Simulation summary

[r2SCAN] V5Mo2 (R-3m), on the lattice of Nb5Mo2: lowest ω_opt(Γ) (< 0 if imaginary) = 124.2 cm^-1
[PBEsol] SnTiGe2Te2 (P4mm), +2.4% uniaxial strain along [001], other dimensions held: lowest ω_opt(Γ) (< 0 if imaginary) = 33.98 cm^-1
[r2SCAN] C54 RuAl₂, uniaxial strain ε = -1.5% along [010]: lowest ω_opt(Γ) (< 0 if imaginary) = 130.1 cm^-1
[PET-OMat-S (machine-learned potential)] Cr2Pt3 (I4/mmm): lowest ω_opt(Γ) (< 0 if imaginary) = 69.31 cm^-1
[rVV10] TiHfSSe3 (P3m1), at 1.5 GPa: lowest ω_opt(Γ) (< 0 if imaginary) = 30.80 cm^-1
[GFN1-xTB (tight binding)] Be₃ZnSeTe₃ (Pm), (100) in-plane biaxial strain of +1%: lowest ω_opt(Γ) (< 0 if imaginary) = 64.12 cm^-1
[PET-OMAD-S (machine-learned potential)] silicon diselenide (I4̄2d), under 1.5 GPa pressure: lowest ω_opt(Γ) (< 0 if imaginary) = 70.56 cm^-1, average lattice thermal conductivity at 300 K = 3.829 W m-1 K-1, κ_lat ⊥ c at 300 K = 3.313 W m-1 K-1, c-axis component of the lattice thermal conductivity tensor at 300 K = 4.859 W m-1 K-1, mean phonon thermal conductivity κph at 300 K, excluding phonon-isotope scattering = 3.963 W m-1 K-1
[r2SCAN] Al4CN2O (I-42m): lowest ω_opt(Γ) (< 0 if imaginary) = 316.0 cm^-1, average high-frequency dielectric constant = 4.623, polarization-averaged long-wavelength refractive index = 2.150, ne − no = -0.014